DFT results

Q: What does HSE06 on r2SCAN geometries give for a Zn atom (bonded to 4 O; 2.58 Å from the defect) at interstitial H (charge +1; as a hydroxyl; nearest metals Ga at 2.3 Å, Zn at 2.6 Å, In at 2.6 Å, Zn at 3.1 Å and Zn at 3.4 Å) in amorphous InGaZnO4 of low density (5.24 g/cm³) (remark: such values missed their lab check; a learned potential made the glass)?
A: The quadrupole coupling C_Q of ⁶⁷Zn is 32.1 MHz.